DFT results

With PBE, we obtain for TmMgPt2 in Fm-3m a mean atomic volume of 18.5 Å³/atom.